Al5SbAs4 (R3m) was studied in PBEsol, where its calculated density equals 3.827 g/cm3, its average nearest-neighbour interatomic distance equals 2.477 angstrom, its lattice constant a equals 4.085 angstrom, its c equals 50.11 angstrom and its mean distance between the antimony site and the 4 closest atoms equals 2.601 angstrom.

Pb2HfSnO6 (I4mm) was studied in r2SCAN, where its E_f equals -2.24 eV atom⁻¹.

Within PBEsol, Al2PSb (R3m) (-0.8% (0001) biaxial strain) (remark: without LO-TO splitting) is found to have a highest Γ-point phonon frequency of 416 cm⁻¹.

Within PBE+D3, Ga4SeS3 (P3m1) (-0.8% (0001) biaxial strain) (remark: doubtful) is found to have an average electron effective mass of 0.56 m0.